Calculated properties

Compound	Space group	Case	Functional	Result
monoclinic HfO2	P21/c	Sn on Hf's site next to interstitial Cu, charge +3, atom: Sn with 7 O at 2.03 to 2.39 Å, part of the defect	r2SCAN	QTAIM atomic charge of Sn in the ground state 2.57 e
ruthenium monosilicide	Pm-3m, #221	Sn at the Ru position (Sn_Ru)	r2SCAN	Bader charge on Sn 0.48 e; μ(Sn) 0 μ_B; Ω_rel 12.3 Å3; shortest Sn-Si interatomic distance 2.68 angstrom; shortest Sn-Ru interatomic distance 2.90 angstrom